rev-vdW-DF2 predicts that the band of the scissor of SbH2 bonded to Si (one mode per cell) at the reacting site after the step SbH3(g) → SbH2* + H* (at the two atoms of one dimer (bare Si and bare Si)) on adsorbate-free Si(001)-(2x1) (A_cell = 2.4 nm²) (remark: not checked against measurements; the product may have lower forms) has an out-of-plane IR intensity per cell of 0.0 km/mol.